First-principles data

m-HfO2, Y_Hf–W_Hf pair, charge 0, spin 1/2, about C1 symmetry, nucleus: Y with 7 O at 2.16 to 2.35 Å, part of the defect, 3.31 Å from the atom with the most spin by DD-PBE0 on HSE06 geometries (remark: hardly checked against measurements for such a metal; the isotropic part lacks core polarization) => ⁸⁹Y Fermi contact coupling a_iso -4.12 MHz, ⁸⁹Y dipolar hyperfine coupling constant T (A∥ = A_iso + 2T) -0.34 MHz
cubic Y2O3, Zr_Y–F_O pair, charge +1, spin 1/2, on the Y site with 6 O at a mean 2.28 Å, about C1 symmetry, nucleus: Y with 6 O at 2.25 to 2.34 Å, 3.48 Å from the atom with the most spin by PBEsol on HSE06 geometries (remark: hardly checked against measurements for such a metal; the isotropic part lacks core polarization) => ⁸⁹Y Fermi contact coupling a_iso -10.1 MHz, ⁸⁹Y dipolar hyperfine coupling constant T (A∥ = A_iso + 2T) -0.32 MHz